When a neutral W interstitial in WO3 (P4/nmm) (32-atom cell) is calculated with GGA-PBEsol (remark: doubtful: the moment doesn't fit the electron count, so bands are partly filled on this k-mesh), the calculated largest gap near EF is 0.893 eV and the calculated electronic gap between occupied and empty levels is 0.000 eV. Experimentally, undoped WO3 (γ, monoclinic I) has a band gap of 2.6 eV (298 K).
When Ni2P2As3F3 (Cm, #8) is calculated with rev-vdW-DF2, the heat of formation is -0.7 eV atom⁻¹.
When Si2CGe (Pmm2, #25) is calculated with PBEsol+D3, the average DOS within approximately ±0.4 eV of the Fermi level is 0.107 states/eV per atom.
We ran GGA-PBEsol on a (100)-oriented surface of ordered Ge0.5Si0.5O2 (Pmn2_1, #31) (film 4.2 angstroms in thickness) and found that its specific surface energy is 2.4 J m-2.